compound; symmetry; case; method; remark; result
ordered CsCl₀.₅Br₀.₅; P4/mmm; Te substituting for Br, under +1.2% of biaxial strain in the (001) plane, 1 in 8; PBEsol; -; "total magnetic moment per cell 1 μ_B; maximum local spin moment 0.331 μ_B"
rhombohedral BaTiO3; R3m; neutral Ti interstitial, 35-atom cell; PBE; doubtful: the moment doesn't fit the electron count, so bands are partly filled on this k-mesh; "total magnetic moment per cell 1.705 μ_B; maximum local spin moment 0.610 μ_B"
ordered WS₁.₅Se₀.₅; P6̄m2; Cl substituting for Se, 25% Cl; PBE+D3(BJ); doubtful; "total magnetic moment per cell 0.188 μ_B; maximum local spin moment 0.129 μ_B"
ScSi₂TaO₈; I4̄m2; neutral Sc-on-Ta antisite defect, 48-atom cell; LDA; doubtful: the moment doesn't fit the electron count, so bands are partly filled on this k-mesh; "total magnetic moment per cell 0.865 μ_B; maximum local spin moment 0.080 μ_B"
SnBiSbTe4; -; In substituting for Sn in a sheet, 1 in 4; revPBE; doubtful; "total magnetic moment per cell 0.074 μ_B; maximum local spin moment 0.017 μ_B"
ordered Cd₀.₅Zn₀.₅S; P3m1; neutral Cd vacancy (site 3 of 4), 48-atom cell; SCAN; doubtful: the moment doesn't fit the electron count, so bands are partly filled on this k-mesh; "total magnetic moment per cell 1.55 μ_B; maximum local spin moment 0.280 μ_B"
GeSi₂N₄; P2₁/m; C substituting for N (site 3 of 4), 1 in 16; WC; -; "total magnetic moment per cell 1 μ_B; maximum local spin moment 0.562 μ_B"
MgZrTiO₅; Amm2; N substituting for O (next to 2 Mg and 2 Ti), 5% N; LAK; -; "total magnetic moment per cell 1 μ_B; maximum local spin moment 0.567 μ_B"
chalcopyrite MgSnAs₂; -; Sb substituting for Mg, 1 in 8; TPSS; doubtful; "total magnetic moment per cell 0.016 μ_B; maximum local spin moment 0.002 μ_B"
LiC; Immm; neutral Li vacancy, under -1% of biaxial strain in the (001) plane, 64-atom cell; PBE; doubtful; total magnetic moment per cell 0.924 μ_B
Ge₃N₄; I4̄3d; B substituting for Ge, 1 in 12; LDA; -; "total magnetic moment per cell 1 μ_B; maximum local spin moment 0.110 μ_B"
zabuyelite (Li₂CO₃); C2/c; neutral Li vacancy, 36-atom cell; PBE; -; "total magnetic moment per cell 1 μ_B; maximum local spin moment 0.126 μ_B"
ordered Ge₀.₈₇₅Si₀.₁₂₅; P3m1; P substituting for Si, 1 in 4; PBE0; doubtful; "total magnetic moment per cell 0.000 μ_B; maximum local spin moment 0.000 μ_B"
ilmenite-type LiAsO₃; -; Cl substituting for O, 1 in 24; PBEsol; -; "total magnetic moment per cell 1 μ_B; maximum local spin moment 0.247 μ_B"
ordered Ga₀.₂Al₀.₈Sb; Cm; neutral Al vacancy (site 1 of 4), 30-atom cell; LDA; doubtful: the moment doesn't fit the electron count, so bands are partly filled on this k-mesh; "total magnetic moment per cell 0.863 μ_B; maximum local spin moment 0.200 μ_B"
BeZnO₂; P3m1; neutral Zn vacancy, 36-atom cell; PBE; doubtful: the moment doesn't fit the electron count, so bands are partly filled on this k-mesh; "total magnetic moment per cell 1.856 μ_B; maximum local spin moment 0.252 μ_B"